r²SCAN on HSE06 geometries predicts that Zn on Si's site next to interstitial Ni in diamond cubic Si [Fd-3m] (charge 0, spin 1, about C3v symmetry, nucleus: Zn with 4 Si at 2.26 to 2.52 Å and 1 Ni at 2.30 Å, part of the defect, 2.3 Å from the atom with the most spin) (remark: the ground state is unsure) has a ⁶⁷Zn quadrupolar coupling constant CQ of -45.6 MHz and a Voronoi spin population of the atom of 0.173 electrons. DD-PBE0 on HSE06 geometries predicts that Zn_Al–Va_Al in corundum (alumina) (charge -2, spin 1, about C1 symmetry, nucleus: Zn with 6 O at 1.93 to 2.20 Å, part of the defect, 3.75 Å from the atom with the most spin) has a ⁶⁷Zn quadrupolar coupling constant CQ of 16.7 MHz and a Voronoi spin population of the atom of 0.015 electrons.